Computed values

With PET-OMat-S (machine-learned potential), we obtain for TiVWCo9 in R3m a shear modulus (Hill average) of 120.5 GPa, a Young's modulus (Hill average) of 303.7 GPa, an elastic constant C11 of 388.4 GPa, an elastic constant C12 of 139.6 GPa, an elastic constant C13 of 107.3 GPa and an elastic constant C33 of 418.1 GPa. With MACE-MPA-0 (machine-learned potential), we obtain for NaCaIrH6 in P4/nmm a shear modulus (Hill average) of 29.07 GPa, a Young's modulus (Hill average) of 71.39 GPa, a highest zone-centre vibration of the computed cell of 2101 cm⁻¹, an energy relative to the F-43m order of 6.550 meV/atom, a Poisson's ratio (Hill average) of 0.228 and a longitudinal speed of sound in a polycrystal of 4.281 km/s. With r2SCAN meta-GGA, we obtain for GaAl5NP3As2 in Pm a shear modulus (Hill average) of 52.75 GPa, a Young's modulus (Hill average) of 132.8 GPa, a Poisson's ratio (Hill average) of 0.259, a Vickers hardness (empirical estimate) of 7.965 GPa and a longitudinal speed of sound in a polycrystal of 6.993 km/s. With MACE-MPA-0 (machine-learned potential), we obtain for FeVAs2 in Pmc2_1 a shear modulus (Hill average) of 66.61 GPa, a Young's modulus (Hill average) of 170.0 GPa, a Poisson's ratio (Hill average) of 0.276, a longitudinal speed of sound in a polycrystal of 5.386 km/s, a transverse speed of sound in a polycrystal of 2.996 km/s and an elastic Debye temperature of 408.7 K. With PET-MAD-S 1.6 (machine-learned potential), we obtain for CsPo in F-43m a shear modulus (Hill average) of 3.06 GPa, a Young's modulus (Hill average) of 7.70 GPa, a Poisson's ratio (Hill average) of 0.256, a longitudinal speed of sound in a polycrystal of 1.801 km/s, a transverse speed of sound in a polycrystal of 1.031 km/s and an elastic Debye temperature of 73.85 K. With SevenNet-l3i5 (machine-learned potential), we obtain for TaKO2 in R3m a shear modulus (Hill average) of 73.13 GPa, a Young's modulus (Hill average) of 190.5 GPa, an elastic constant C11 of 316.3 GPa, an elastic constant C12 of 160.5 GPa, an elastic constant C13 of 69.13 GPa and an elastic constant C33 of 249.9 GPa. With SevenNet-0 (machine-learned potential), we obtain for CuBiTe2 in I-42d a shear modulus (Hill average) of 3.93 GPa, a Young's modulus (Hill average) of 11.41 GPa, an elastic constant C11 of 46.09 GPa, an elastic constant C12 of 38.97 GPa, an elastic constant C13 of 34.75 GPa and an elastic constant C33 of 39.19 GPa. With DFT (PBEsol), we obtain for LiTiRhPb in F-43m a shear modulus (Hill average) of 47.57 GPa, a Young's modulus (Hill average) of 127.1 GPa, an elastic constant C11 of 169.6 GPa, an elastic constant C12 of 108.5 GPa and an elastic constant C44 of 64.03 GPa. Calculations on InGaAlP3 in I4mm with PET-MAD-S 1.6 (machine-learned potential) yield a shear modulus (Hill average) of 45.58 GPa, a Young's modulus (Hill average) of 115.2 GPa, an elastic constant C11 of 165.6 GPa, an elastic constant C12 of 70.86 GPa, an elastic constant C13 of 36.31 GPa and an elastic constant C33 of 129.1 GPa. Calculations on Hg2MgTe3 in Cc with SevenNet-0 (machine-learned potential) yield a shear modulus (Hill average) of 10.43 GPa, a Young's modulus (Hill average) of 28.42 GPa, a Poisson's ratio (Hill average) of 0.362, a longitudinal speed of sound in a polycrystal of 2.792 km/s, a transverse speed of sound in a polycrystal of 1.298 km/s and an elastic Debye temperature of 131.7 K. Calculations on Hf2FeSi in Pmmn with MACE-MPA-0 (machine-learned potential) yield a shear modulus (Hill average) of 60.58 GPa, a Young's modulus (Hill average) of 158.2 GPa, an energy relative to the Cmcm structure of -14.51 meV/atom, a Poisson's ratio (Hill average) of 0.306, a longitudinal speed of sound in a polycrystal of 4.450 km/s and a transverse speed of sound in a polycrystal of 2.353 km/s. With SevenNet-0 (machine-learned potential), we obtain for IrCr7 in P4/mmm a shear modulus (Hill average) of 31.55 GPa, a Young's modulus (Hill average) of 90.56 GPa, an elastic constant C11 of 276.9 GPa, an elastic constant C12 of 239.3 GPa, an elastic constant C13 of 194.8 GPa and an elastic constant C33 of 288.1 GPa. Calculations on CdMn2O4 in Imma with HSE06 hybrid DFT yield a shear modulus (Hill average) of 52.89 GPa, a Young's modulus (Hill average) of 140.5 GPa, a largest spin moment on one atom of 4.230 μB, a Poisson's ratio (Hill average) of 0.328, a longitudinal speed of sound in a polycrystal of 6.010 km/s and a transverse speed of sound in a polycrystal of 3.041 km/s. Calculations on BeZnTe2 in Pna21 with MACE-MPA-0 (machine-learned potential) yield a shear modulus (Hill average) of 27.24 GPa, a Young's modulus (Hill average) of 69.90 GPa, a Poisson's ratio (Hill average) of 0.283, a longitudinal speed of sound in a polycrystal of 4.162 km/s, a transverse speed of sound in a polycrystal of 2.290 km/s and an elastic Debye temperature of 255.4 K. With MACE-MPA-0 (machine-learned potential), we obtain for Hf2CoN2 in I4/mmm a shear modulus (Hill average) of 114.5 GPa, a Young's modulus (Hill average) of 293.4 GPa, an elastic constant C11 of 377.4 GPa, an elastic constant C12 of 179.5 GPa, an elastic constant C13 of 151.1 GPa and an elastic constant C33 of 311.8 GPa. Calculations on Ni2TiSi6 in Immm with MACE-MPA-0 (machine-learned potential) yield a shear modulus (Hill average) of 47.23 GPa, a Young's modulus (Hill average) of 125.4 GPa, a Poisson's ratio (Hill average) of 0.328, a longitudinal speed of sound in a polycrystal of 6.503 km/s, a transverse speed of sound in a polycrystal of 3.291 km/s and an elastic Debye temperature of 454.4 K.